DFT results

YNi2Al2 in I4/mmm; r²SCAN; interband part of Im ε(ω) at a photon energy of 3 eV 11; interband part of Im ε(ω) at a photon energy of 5 eV 6.5
BaP$_4$Te$_2$ in Pnma; r2SCAN+rVV10; elastic stiffness constant C$_{11}$ 63.6 GPa; elastic stiffness constant C$_{12}$ 16.0 GPa; elastic stiffness constant C$_{13}$ 18.6 GPa; elastic stiffness constant C$_{22}$ 122 GPa; elastic stiffness constant C$_{23}$ 15.5 GPa; elastic stiffness constant C$_{33}$ 49.4 GPa
UNd₃K₃S₈ in R3̄m, #166; r2SCAN+rVV10; volume per atom 29.0 Å³ per atom
ZnCl6 in P-1; r2SCAN+rVV10; electric field gradient V$_{zz}$ at Zn 6.49 ×10²¹ V/m²; EFG asymmetry parameter η at the Zn site 0.20; magnitude of the Zn quadrupole coupling constant 19.2 MHz; highest Zn NQR frequency 5.70 MHz
SrAg$_2$ZnGa in Imm2; r²SCAN; Ag 4d PDOS per atom integrated over occupied states 9.8; band center ε_4d − E$_F$ of occupied Ag states -5.03 eV; Zn 3d PDOS per atom integrated over occupied states 10; band center ε_3d − E$_F$ of occupied Zn states -7.43 eV; Ga 4s PDOS per atom integrated over occupied states 1.6; band center ε_4s − E$_F$ of occupied Ga states -5.96 eV
Tl3PuBr2Cl6 in C2/m; r2SCAN+rVV10; μ_Pu 4.20 Bohr magnetons; μ_Br 0.04 Bohr magnetons
Au$_5$Zn$_5$Al$_2$ in R$\bar{3}$m; r²SCAN; interband part of Im ε(ω) at a photon energy of 0.5 eV 71; interband part of Im ε(ω) at a photon energy of 0.75 eV 56; interband part of Im ε(ω) at a photon energy of 1 eV 48; interband part of Im ε(ω) at a photon energy of 1.25 eV 38; interband part of Im ε(ω) at a photon energy of 1.5 eV 32; interband part of Im ε(ω) at a photon energy of 2 eV 24
C9H17NO3 in P21; HSE06; theoretical band gap E$_g$ 6.55 eV
NbBeSi in Pnma; r²SCAN; reflectivity at 450 nm 50 %; reflectivity at 550 nm 52 %; reflectivity at 633 nm 53 %; reflectivity at 650 nm 54 %
Y$_6$MoSb$_2$ in P$\bar{6}$2m; r2SCAN+rVV10; mean atoms-in-molecules (AIM) charge on Y 1.31 e; mean atoms-in-molecules (AIM) charge on Mo -3.62 e; mean atoms-in-molecules (AIM) charge on Sb -2.13 e
Cs$_2$RbRh$_3$F$_{12}$ in R$\bar{3}$m; r2SCAN with spin–orbit coupling; E$_g$ (r2SCAN+SOC) 1.31 eV
SrPdCuAl5 in Imm2; r²SCAN; electric field gradient V$_{zz}$ at Sr 5.74 ×10²¹ V/m²; EFG asymmetry parameter η at the Sr site 0.07; magnitude of the Sr quadrupole coupling constant 42.4 MHz; highest Sr NQR frequency 7.06 MHz; electric field gradient V$_{zz}$ at Cu -0.47 ×10²¹ V/m²; EFG asymmetry parameter η at the Cu site 0.17
TlPdTeO$_6$ in P$\bar{3}$1c; HSE06; theoretical band gap E$_g$ 0.00 eV
LaYIn2 in P4/mmm; r²SCAN; real relative permittivity (n² − k²) at 633 nm -5.5; imaginary part of the relative permittivity at 633 nm 24
V$_4$Zn in I4/mmm; r²SCAN; spectral position of the reflectivity minimum 450 nm; reflectivity at the dip 49 %
Ca$_2$Pd$_3$CuSb$_4$ in P$\bar{4}$m2; r²SCAN; Pd 4d PDOS per atom integrated over occupied states 9.4; band center ε_4d − E$_F$ of occupied Pd states -3.44 eV; Cu 3d PDOS per atom integrated over occupied states 9.8; band center ε_3d − E$_F$ of occupied Cu states -3.03 eV; Sb 5s PDOS per atom integrated over occupied states 1.7; band center ε_5s − E$_F$ of occupied Sb states -9.67 eV
Sr$_4$ZnGa$_3$ in Imm2; r²SCAN (remark: metallic, and in good metals electrons carry most of the heat); bulk-to-shear modulus ratio 1.99; longitudinal sound velocity v$_L$ 3.43 km/s; S-wave velocity V$_S$ 1.88 km/s; average sound velocity 2.10 km/s; Debye temperature (Θ$_D$) 199 K; κ$_{min}$ 0.40 W m⁻¹ K⁻¹
Sr$_3$Al$_2$PuO$_9$ in P$\bar{3}$m1; HSE06; theoretical band gap E$_g$ 2.13 eV
PdSe$_8$Cl$_2$ in Pbca; r2SCAN+rVV10; intralayer electron effective mass 1.6 m₀; density of states effective mass for electrons 2.4 m₀; effective conduction band density of states (300 K) 9.4e+19 per cm³; energy separation to the next conduction band 0.00 eV; effective mass of holes 2.2 m₀; m$_h$* (∥ layers) 2.0 m₀
Mg4NiPt15 in P4/mmm; r²SCAN; mean atoms-in-molecules (AIM) charge on Mg 1.66 e; mean atoms-in-molecules (AIM) charge on Ni 0.54 e; mean atoms-in-molecules (AIM) charge on Pt -0.48 e
C2H6BiN9OS in P-1; r2SCAN+rVV10; m$_e$* 1.80 m₀
CsRb$_2$KCl$_4$ in P2/m; r2SCAN+rVV10; mean atoms-in-molecules (AIM) charge on Cs 0.84 e; mean atoms-in-molecules (AIM) charge on Rb 0.85 e; mean atoms-in-molecules (AIM) charge on K 0.87 e; mean atoms-in-molecules (AIM) charge on Cl -0.85 e
NbPt$_5$Al in P4/mmm; r²SCAN; volume per atom 15.8 Å³ per atom
Rh$_2$CuZn$_3$ in Cmmm; r²SCAN; volume per atom 13.1 Å³ per atom